compound & symmetry & case & theory & remark & result \\
\hline
CaFe2O4-type monocalcium gallate & - & - & DFT-r2SCAN & doubtful & harmonic mean of the directional hole effective masses 2.946 m₀ \\
SbCr2AlO6 & R3 & - & r²SCAN+rVV10 & doubtful & harmonic mean of the directional hole effective masses 2.034 m₀ \\
CaPb2S3 & P-3m1 & - & DFT-r2SCAN & - & harmonic mean of the directional hole effective masses 0.269 m₀; G_VRH 34.01 GPa; modulus of elasticity (Hill average) 85.59 GPa; elastic constant C11 99.65 GPa; elastic constant C12 31.79 GPa \\
C12H36Cl12O6S6Tc3 & P-1 & 3 GPa & DFT-HSE06 & doubtful & harmonic mean of the directional hole effective masses 4.209 m₀ \\